Calculations on hexagonal Sn5InNi3 (P6/mmm) with DFT (r2SCAN) yield a 450 nm reflectance of 57 %, a 550 nm reflectance of 68 %, a 633 nm reflectance of 72 % and a 650 nm reflectance of 72 %.

Calculations on HfPSe (Immm) with DFT (r2SCAN) yield a C11 of 185 GPa, a C12 of 41.7 GPa, a C13 of 67.0 GPa, a C22 of 316 GPa, a C23 of 69.1 GPa and a C33 of 217 GPa.

With r2SCAN+U, we obtain for triclinic Np2KCl8 (P-1) a density of electronic states at ε_F of 0.42 per eV per atom.

Calculations on FrFeP (C2/m) with r2SCAN+rVV10 yield a magnitude of the Fe spin magnetic moment with spin-orbit coupling of 2.67 μB.

With DFT (r2SCAN), we obtain for tetragonal IrMoNb2 (P4/mmm) a CIELAB lightness of 84, a color coordinate a* of 1, a yellowness (b*) of 7 and a chroma (C*_ab) of 7.

Calculations on Mn3Ba5O12Cl apatite with r2SCAN+U shifted to the HSE06 gap yield a zero-frequency electronic refractive index of 1.92, a clamped-ion dielectric permittivity ε(∞) of 3.69, a n at 589 nm of 1.97, a Δn (long-wavelength limit) of 0.008, a birefringence value (Δn) at λ = 589 nm of 0.012 and an Abbe value of 23.

Calculations on NaBaYBr6 (P-31c) with r2SCAN+rVV10 yield a magnitude of the Ba quadrupole coupling constant of 3.93 MHz, a highest-frequency Ba NQR line of 1.97 MHz, an EFG tensor eigenvalue V_zz for Y of -0.29 ×10²¹ V/m², an electric field gradient asymmetry η at the yttrium nucleus of 0.00, an EFG tensor eigenvalue V_zz for Br of 9.25 ×10²¹ V/m² and an electric field gradient asymmetry η at the bromine nucleus of 0.64.

Calculations on tetragonal ScYLa (P4/nmm) with DFT (r2SCAN) yield a resistivity–mean free path product along the worst axis of 115 ×10⁻¹⁶ Ω m².